In at the Mn position (In_Mn) in SnMnTl2Cl6 [R-3] (substitution level 1/4) was studied in DD-r2SCANH (remark: not the ground state), where its total spin magnetic moment of the cell equals 16 μ_B and its maximum local spin moment equals 4.577 μ_B.
A neutral As vacancy in a sheet of Sb3AsS6 (40-atom cell) was studied in rev-vdW-DF2 (remark: doubtful), where its total spin magnetic moment of the cell equals 0.000 μ_B and its maximum local spin moment equals 0.000 μ_B.